First-principles data

## Pb-doped tetragonal (P42/nmc) ZrO2 with Pb on 3.12% of cation sites and compensating vacancies on 1.56% of O sites, fully relaxed Zr31PbO63 supercell, one special quasi-random structure
r2SCAN+rVV10 results
remark: this method missed its lab check
total energy relative to the ferroelectric orthorhombic phase (Pca21): 26.1 meV per formula unit